First-principles data

compound, system, functional, remark, result
Ru(0001) surface with a 1/4 ML p(2×2) oxygen adlayer in hcp hollow sites, "surface Ru atom (bonded to 9 Ru, and to Cl of the adsorbate; 1.2 Å below the adsorbate-free surface's top heavy atom) beside intact adsorbed Si(nPr)Cl3, at a coverage of 0.99/nm²", PBEsol ΔSCF on r2SCAN+rVV10 geometries, "its lab check passed, but had no case like this; at best metastable, as a reacted form is lower", Ru 3d5/2 XPS peak position on a Fermi-referenced binding-energy scale calibrated with one measured line 279.64 eV; Ru 3d5/2 core-level shift with respect to the substrate line -0.35 eV
bare RuAl(110) surface, "surface Ru atom (bonded to 6 Al and 4 Ru, and to Cl of the adsorbate; 0.1 Å above the adsorbate-free surface's top heavy atom; one of 4 alike) beside intact adsorbed ZrCl4, at a coverage of 1.00/nm²", RPBE ΔSCF on r2SCAN+rVV10 geometries, "its lab check passed, but had no case like this; its calibration, in a metal, may not carry over", Ru 3d5/2 XPS peak position on a Fermi-referenced binding-energy scale calibrated with one measured line 278.63 eV